1. a-InGaZnO4 at a low density of 5.24 g/cm³, Zn atom (bonded to 4 O at 1.87 to 2.10 Å), non-defective cell, melt-quench realization 6: LAK on r²SCAN geometries (remark: such values missed their lab check; a learned potential made the glass; the sign means little, as η is near 1) ⁶⁷Zn quadrupole coupling C_Q (eQV_zz/h) 30.3 MHz